DFT results

Calculations on a (110)-oriented SrAu2Ge2 surface (space group P4/nmm, No. 129) (slab thickness = 4.4 Å) with r2SCAN meta-GGA (remark: doubtful) yield a density of states within about 0.2 eV of the Fermi level of 0.409 states/eV per atom.
Calculations on the (0001) surface of Co (space group P6/mmm) (5.6 Å film) with DFT (PBEsol) yield a density of states within about 0.2 eV of the Fermi level of 1.069 states/eV per atom, a spin polarisation near the Fermi level of -68.80 % and a largest spin moment on one atom of 2.033 μB.
Calculations on a (0001)-oriented Ba3MnN3 surface (space group P63/m, No. 176) (slab thickness = 5.4 Å) with r2SCAN+rVV10 yield a density of states within about 0.2 eV of the Fermi level of 0.495 states/eV per atom, a spin polarisation near the Fermi level of 97.25 % and a largest spin moment on one atom of 0.457 μB.
With HSE03, we obtain for a (110)-oriented Mg3IrAu2 surface (space group P4/mmm, No. 123) (slab thickness = 11.0 Å) a density of states within about 0.2 eV of the Fermi level of 0.351 states/eV per atom.
Calculations on IrNi2Sb6 (space group P-31m) with HISS yield a density of states within about 0.2 eV of the Fermi level of 0.221 states/eV per atom.
With HSE06 hybrid DFT, we obtain for a (0001)-oriented Cs2TaBr6 surface (space group P-3m1, No. 164) (slab thickness = 6.3 Å) a density of states within about 0.2 eV of the Fermi level of 0.918 states/eV per atom.
With HSE06 hybrid DFT, we obtain for a (100)-oriented MgMnPd6 surface (space group I4mm, No. 107) (slab thickness = 9.7 Å) a density of states within about 0.2 eV of the Fermi level of 0.378 states/eV per atom, a spin polarisation near the Fermi level of -37.24 % and a largest spin moment on one atom of 4.520 μB.
With r2SCAN+SOC, we obtain for Pt5Cu (space group P4/mmm) a density of states within about 0.2 eV of the Fermi level of 1.350 states/eV per atom.